Simulation summary

| Compound | Space group | System | Method | Remark | Result | experiment |
|---|---|---|---|---|---|---|
| InSb2Ga6Al3P12 | C2, #5 | - | PBEsol | - | calculated band gap 0.00 eV | - |
| GaAlSb2 | R3m | (11-20) surface, 4.4 Å film | LDA | - | electron affinity 3.92 eV | - |
| LuYNi2In (010) surface | Amm2, #38 | 7.7 Å thin film | PBEsol | - | work function 3.66 eV | - |
| α-quartz SiO2 | P3221 | (0001) surface, 9.1 Å film | PW91 | - | electron affinity 4.61 eV | SiO2 (amorphous): electron affinity 0.9 eV (300 K, approximate) |
| Sc3CdAg2Sn3 | Amm2, #38 | - | PBEsol | - | calculated band gap 0.00 eV | - |
| YAlO3 (11-20) surface | R-3c, #167 | 10.5 Å thin film | WC | doubtful: it includes the strain energy of another functional's geometry | surface energy 1.58 J/m2 | - |
| ε-Fe2N-type W2C | - | neutral B interstitial (B_i), supercell of 27 atoms, under tungsten-rich conditions | PBE | - | formation energy 0.95 eV | - |
| GdTl3 (111) surface | Pm-3m, #221 | 5.5 Å thin film | MACE-MPA-0 (machine-learned potential) | - | surface energy 0.52 J/m2 | - |
| HfTa2NbC4 | C2/m | - | PET-OMat-S (machine-learned potential) | without LO-TO splitting | highest zone-center phonon frequency 680 cm-1 | - |
| CoAg | P4/nmm | (110) surface, 3.9 Å film | PBE | - | work function 4.41 eV | - |
| WSe2 | - | free-standing 2D crystal | PBE | - | lattice constant a 3.320 Å; height between the outermost atoms 3.357 Å | - |
| CsCl-type MgAu (110) surface | - | 6.9 Å thin film | LDA | - | work function 4.32 eV | - |
| α-MgCl2 | - | free-standing 2D crystal, 1-layer slab | LDA | - | calculated smallest direct gap 5.881 eV | bulk MgCl2 (R-3m): band gap 9.2 eV |
| Cd2Zn2S3Se | P3m1, #156 | neutral Cd vacancy (VCd) (site 2 of 2), calculated in a cell of 32 atoms | PBEsol | - | mean outward shift of the defect site's first shell of neighbours -0.158 Å; largest shift of a host atom 0.186 Å | - |
| K2AgSbCl6 | Fm-3m | - | PET-OMat-S (machine-learned potential) | - | volume 30.6 Å³/atom | - |
| V2CN (110) surface | P4/mmm, #123 | 8.3 Å thin film | r²SCAN | - | work function 3.96 eV | - |
| BaCd2Sb2 | P-3m1 | (10-11) surface, 7.3 Å film | PBEsol | - | ionization energy 3.77 eV | - |
| TaGaAs | C2, #5 | - | MACE-MPA-0 (machine-learned potential) | - | volume 16.0 Å³/atom | - |
| SnSi7Ge8 | P1, #1 | neutral Si vacancy (VSi) (site 6 of 7), 32-site supercell, all Δμ = 0 relative to the elemental phases | PET-OMat-S (machine-learned potential) | - | formation energy 2.23 eV | - |
| WSSe | R3m | sheet, 2 layers | PBE+D3(BJ) | - | hole mass (harmonic mean over directions) 1.156 m_e | - |
| GeSi2 | Cm | neutral Si vacancy (site 2 of 8), 36-atom cell | HSE06 | doubtful | net spin moment of the cell 0.000 μB | - |
| Sn3SiO8 | Cmmm | - | LDA | - | calculated widest gap near the Fermi level 1.020 eV; calculated gap between filled and empty levels 1.020 eV | - |
| CaCd3C4O12 | P-1 | - | MACE-MPA-0 (machine-learned potential) | - | volume 12.5 Å³/atom | - |
| TaWSe4 | P-6m2 | P substituting for Se (next to 3 W), 1 in 16 | PBEsol | - | density of states within about 0.4 eV of the Fermi level 0.469 states/eV per atom | - |